Simulation summary

[LAK on r²SCAN+rVV10 geometries] HfS₂, P-3m1 phase, with 2.08% of Hf replaced by V (3.1 × 10^20 cm^-3), bulk layered crystal, periodic array of neutral dopants, at the undoped r2SCAN+rVV10 lattice, no spin-orbit coupling (remark: not checked against measurements): band velocity relative to the undoped band's (corrected for the array's band folding, conduction band, at the level that one electron per dopant would reach) = 0.99, spectral weight kept by the unfolded band (conduction band, at the level that one electron per dopant would reach) = 87 %, share of the band on V (conduction band, at the level that one electron per dopant would reach) = 1.6 %, share of the band on the replaced atom before doping (conduction band, at the level that one electron per dopant would reach) = 1.7 %
[TASK on r²SCAN geometries] Si3Ge (P-4m2) with Pb on 3.12% of the Ge sites (3.8×10²⁰ cm⁻³), ordered alloy, periodic array of neutral dopants, at the undoped r2SCAN lattice, no spin-orbit coupling (remark: not checked against measurements): band velocity relative to the undoped band's (corrected for the array's band folding, conduction band, at the level that one electron per dopant would reach) = 1.01, spectral weight kept by the unfolded band (conduction band, at the level that one electron per dopant would reach) = 99 %, share of the band on Pb (conduction band, at the level that one electron per dopant would reach) = 2.1 %, share of the band on the replaced atom before doping (conduction band, at the level that one electron per dopant would reach) = 1.3 %
[TASK on r²SCAN geometries] Hf_Ti-doped cubic SrTiO₃ (Pm-3m) at 6.25% Ti-site occupancy (1.0×10^21 cm^-3), periodic array of neutral dopants, at the undoped r2SCAN lattice, no spin-orbit coupling (remark: not checked against measurements; forms that distort the whole host were lower): band velocity relative to the undoped band's (corrected for the array's band folding, conduction band, at the level that one electron per dopant would reach) = 1, spectral weight kept by the unfolded band (conduction band, at the level that one electron per dopant would reach) = 76 %, share of the band on Hf (conduction band, at the level that one electron per dopant would reach) = 1.0 %, share of the band on the replaced atom before doping (conduction band, at the level that one electron per dopant would reach) = 6.1 %
[LAK on r²SCAN geometries] β-Ga₂O₃:Se (C2/m, [Se] = 6.3×10²⁰ cm⁻³, on 1.11% of O sites), periodic array of neutral dopants, site beside 3 Ga (1 of them tetrahedral), at the undoped r2SCAN lattice, no spin-orbit coupling (remark: not checked against measurements): band velocity relative to the undoped band's (corrected for the array's band folding, conduction band, at the level that one electron per dopant would reach) = 1.01, spectral weight kept by the unfolded band (conduction band, at the level that one electron per dopant would reach) = 97 %, share of the band on Se (conduction band, at the level that one electron per dopant would reach) = 0.9 %, share of the band on the replaced atom before doping (conduction band, at the level that one electron per dopant would reach) = 0.5 %
[TASK on r²SCAN geometries] InAs (space group F-43m) doped with 5.6×10²⁰ cm⁻³ Y occupying 3.12% of the In sublattice, periodic array of neutral dopants, at the undoped r2SCAN+rVV10 lattice, no spin-orbit coupling (remark: not checked against measurements): band velocity relative to the undoped band's (corrected for the array's band folding, conduction band, at the level that one electron per dopant would reach) = 0.96, spectral weight kept by the unfolded band (conduction band, at the level that one electron per dopant would reach) = 89 %, share of the band on Y (conduction band, at the level that one electron per dopant would reach) = 1.4 %, share of the band on the replaced atom before doping (conduction band, at the level that one electron per dopant would reach) = 1.8 %
[TASK on r²SCAN geometries] ZnTe (space group F-43m) doped with 2.8×10²⁰ cm⁻³ Sb occupying 1.56% of the Te sublattice, periodic array of neutral dopants, at the undoped r2SCAN+rVV10 lattice, no spin-orbit coupling (remark: not checked against measurements; its carriers are neither clearly free nor bound): band velocity relative to the undoped band's (corrected for the array's band folding, valence band, at the level that one hole per dopant would reach) = 0.84, spectral weight kept by the unfolded band (valence band, at the level that one hole per dopant would reach) = 67 %, share of the band on Sb (valence band, at the level that one hole per dopant would reach) = 14 %, share of the band on the replaced atom before doping (valence band, at the level that one hole per dopant would reach) = 1.3 %
[r²SCAN] AlSb (F-43m) with Cd on 1.56% of the Al sites (2.7×10²⁰ cm⁻³), periodic array of neutral dopants, at the undoped r2SCAN+rVV10 lattice, no spin-orbit coupling (remark: not checked against measurements): band velocity relative to the undoped band's (corrected for the array's band folding, at the Fermi surface) = 0.93, spectral weight kept by the unfolded band (at the Fermi surface) = 82 %, share of the band on Cd (at the Fermi surface) = 2.5 %, share of the band on the replaced atom before doping (at the Fermi surface) = 0.2 %
[LAK on r²SCAN geometries] AlAs (space group F-43m) doped with 6.8×10²⁰ cm⁻³ C occupying 3.12% of the As sublattice, periodic array of neutral dopants, at the undoped r2SCAN lattice, no spin-orbit coupling (remark: not checked against measurements): band velocity relative to the undoped band's (corrected for the array's band folding, at the Fermi surface) = 0.98, spectral weight kept by the unfolded band (at the Fermi surface) = 93 %, share of the band on C (at the Fermi surface) = 1.1 %, share of the band on the replaced atom before doping (at the Fermi surface) = 2.6 %
[TASK on r²SCAN geometries] InSb (F-43m) with B on 3.12% of the In sites (4.5×10²⁰ cm⁻³), periodic array of neutral dopants, at the undoped r2SCAN+rVV10 lattice, no spin-orbit coupling (remark: not checked against measurements): band velocity relative to the undoped band's (corrected for the array's band folding, conduction band, at the level that one electron per dopant would reach) = 0.96, spectral weight kept by the unfolded band (conduction band, at the level that one electron per dopant would reach) = 93 %, share of the band on B (conduction band, at the level that one electron per dopant would reach) = 3.7 %, share of the band on the replaced atom before doping (conduction band, at the level that one electron per dopant would reach) = 1.5 %
[HSE06 on r²SCAN geometries] cubic SiC (3C, F-43m) with 3.12% of the carbon atoms replaced by magnesium (1.5×10²¹ cm⁻³), periodic array of neutral dopants, at the undoped r2SCAN lattice, site symmetry 3m, no spin-orbit coupling (remark: not checked against measurements; another form is close in energy, and other methods may prefer it): band velocity relative to the undoped band's (corrected for the array's band folding, valence band, at the level that one hole per dopant would reach) = 0.93, spectral weight kept by the unfolded band (valence band, at the level that one hole per dopant would reach) = 72 %, share of the band on Mg (valence band, at the level that one hole per dopant would reach) = 0.2 %, share of the band on the replaced atom before doping (valence band, at the level that one hole per dopant would reach) = 2.3 %
[HSE06 on r²SCAN geometries] 3C-SiC (F-43m) with O on 6.25% of the Si sites (3.0×10²¹ cm⁻³), periodic array of neutral dopants, at the undoped r2SCAN lattice, site symmetry mm2, no spin-orbit coupling (remark: not checked against measurements): band velocity relative to the undoped band's (corrected for the array's band folding, conduction band, at the level that one electron per dopant would reach) = 0.87, spectral weight kept by the unfolded band (conduction band, at the level that one electron per dopant would reach) = 70 %, share of the band on O (conduction band, at the level that one electron per dopant would reach) = 7.0 %, share of the band on the replaced atom before doping (conduction band, at the level that one electron per dopant would reach) = 4.7 %
[LAK on r²SCAN geometries] AlP (F-43m) with Sn on 3.12% of the Al sites (7.6×10²⁰ cm⁻³), periodic array of neutral dopants, at the undoped r2SCAN lattice, no spin-orbit coupling (remark: not checked against measurements): band velocity relative to the undoped band's (corrected for the array's band folding, at the Fermi surface) = 0.94, spectral weight kept by the unfolded band (at the Fermi surface) = 92 %, share of the band on Sn (at the Fermi surface) = 9.5 %, share of the band on the replaced atom before doping (at the Fermi surface) = 1.7 %
[LAK on r²SCAN geometries] AlSb (space group F-43m) doped with 5.4×10²⁰ cm⁻³ Be occupying 3.12% of the Al sublattice, periodic array of neutral dopants, at the undoped r2SCAN+rVV10 lattice, no spin-orbit coupling (remark: not checked against measurements): band velocity relative to the undoped band's (corrected for the array's band folding, at the Fermi surface) = 1, spectral weight kept by the unfolded band (at the Fermi surface) = 98 %, share of the band on Be (at the Fermi surface) = 0.9 %, share of the band on the replaced atom before doping (at the Fermi surface) = 0.5 %
[r²SCAN] GaAs (space group F-43m) doped with 6.9×10²⁰ cm⁻³ Sn occupying 3.12% of the As sublattice, periodic array of neutral dopants, at the undoped r2SCAN lattice, no spin-orbit coupling (remark: not checked against measurements; the mass is rough, as the band is strongly mixed): band velocity relative to the undoped band's (corrected for the array's band folding, at the Fermi surface) = 1.01
[LAK on r²SCAN geometries] InSb (space group F-43m) doped with 4.5×10²⁰ cm⁻³ As occupying 3.12% of the Sb sublattice, periodic array of neutral dopants, at the undoped r2SCAN+rVV10 lattice, no spin-orbit coupling (remark: not checked against measurements): band velocity relative to the undoped band's (corrected for the array's band folding, conduction band, at the level that one electron per dopant would reach) = 0.99, spectral weight kept by the unfolded band (conduction band, at the level that one electron per dopant would reach) = 98 %, share of the band on As (conduction band, at the level that one electron per dopant would reach) = 2.2 %, share of the band on the replaced atom before doping (conduction band, at the level that one electron per dopant would reach) = 1.5 %
[LAK on r²SCAN geometries] BAs (space group F-43m) doped with 5.7×10²⁰ cm⁻³ Ge occupying 1.56% of the As sublattice, periodic array of neutral dopants, at the undoped r2SCAN lattice, no spin-orbit coupling (remark: not checked against measurements): band velocity relative to the undoped band's (corrected for the array's band folding, at the Fermi surface) = 0.97, spectral weight kept by the unfolded band (at the Fermi surface) = 93 %, share of the band on Ge (at the Fermi surface) = 3.6 %, share of the band on the replaced atom before doping (at the Fermi surface) = 0.8 %
[LAK on r²SCAN geometries] GaP (F-43m) with O on 1.56% of the P sites (3.9×10²⁰ cm⁻³), periodic array of neutral dopants, at the undoped r2SCAN lattice, no spin-orbit coupling (remark: not checked against measurements): band velocity relative to the undoped band's (corrected for the array's band folding, conduction band, at the level that one electron per dopant would reach) = 0.93, spectral weight kept by the unfolded band (conduction band, at the level that one electron per dopant would reach) = 94 %, share of the band on O (conduction band, at the level that one electron per dopant would reach) = 0.6 %, share of the band on the replaced atom before doping (conduction band, at the level that one electron per dopant would reach) = 0.6 %